We ran DFT-HSE06 on an americium trichloride(0001) slab in P63/m, hexagonal (6.2 Å film) and found that its maximum atom-resolved spin moment is 6.058 μ_B.
We ran DFT-HSE06 on europium hydride chloride in P4/nmm, tetragonal and found that its theoretical maximum bandgap in the neighbourhood of the Fermi energy is 1.792 eV, its theoretical E_LUMO − E_HOMO is 1.792 eV and its maximum atom-resolved spin moment is 6.713 μ_B.